Crystal	Space group	System	Theory	Remark	Surface energy per unit area [J m⁻²]
Fe2Ir5Ni2 (001)	C2/m, No. 12	film 11.1 angstroms in thickness	r2SCAN	not the ground state	2.73
BaCu2GaS4 (100)	I-42m, No. 121	film 12.7 angstroms in thickness	HSE06	doubtful: it includes the strain energy of another functional's geometry	0.27
MgYPdAg (110)	F-43m, No. 216	film 16.8 angstroms in thickness	r2SCAN	-	1.01
Cu2InSi (001)	P2_1/m, No. 11	film 12.5 angstroms in thickness	r2SCAN	-	0.72
ytterbium(II) bromide (010)	Pnnm, No. 58	film 10.1 angstroms in thickness	HSE06	-	0.23
CaCu2Ge (10-10)	P6_3/mmc, No. 194	film 10.7 angstroms in thickness	LDA	doubtful: it includes the strain energy of another functional's geometry	1.43
Pt2Ni5Ga2	C2/m	(110) surface, 13.5 Å film	PBEsol	-	2.31
LaZn2GaGe (010)	Imm2, No. 44	film 6.4 angstroms in thickness	r²SCAN+SOC	-	0.97